First-principles data

crystal & space group & functional & principal EFG component V$_{zz}$ at the Mg site [×10²¹ V/m²] & η of the EFG at Mg & magnitude of e²qQ/h at the Mg site [MHz] & max. NQR freq. (Mg) [MHz] & principal EFG component V$_{zz}$ at the Zr site [×10²¹ V/m²] & η of the EFG at Zr \\
\hline
MgZr$_2$Ge$_2$ & P4/mbm & DFT-r2SCAN & -0.13 & 0.00 & 0.624 & 0.187 & 7.10 & 0.81 \\